Q: What does MACE-MPA-0+D3(BJ) (machine-learned potential) give for ordered InSe0.75S0.25 (Pm, no. 6) (remark: without LO-TO splitting)?
A: The highest phonon wavenumber at q = 0 (without LO–TO splitting) is 268 cm-1.

Q: What does LDA give for CdI2-type Br2Fe?
A: The density of states within about 0.2 eV of the Fermi energy is 1.035 states/eV per atom, the mean Fermi speed is 1.073 10⁵ m/s, the electron spin polarization in an energy window around E_F is -100 % and the maximum site-projected spin moment is 3.340 Bohr magnetons.
Experimentally, it has an ordered moment of 4.4 μB (hexagonal, for Fe, neutron diffraction).